We ran SevenNet-l3i5+D3(BJ) (machine-learned potential) on C2H3AgClN (P21/m) (at 3 GPa) and found that its volume is 11.5 Å³ per atom.
When SrLaZn2Si2 (P-3m1) is calculated with DFT (PBEsol), the volume is 22.4 Å³ per atom.
We ran DFT (PBEsol) on RbAgSiCl6 (P312) (at 4 GPa) and found that its onset of strong absorption (10 per μm) is 4.958 eV, its reflectance at 589 nm is 10.62 %, its refractive index at 589 nm is 1.967, its extinction coefficient at 589 nm is 0.000, its refractive index at 193 nm is 2.219 and its extinction coefficient at 193 nm is 0.341.
We ran MS2 on BaRu2Sb2 (I4/mmm) and found that its density of states within about 0.2 eV of the Fermi level is 0.366 states/eV per atom.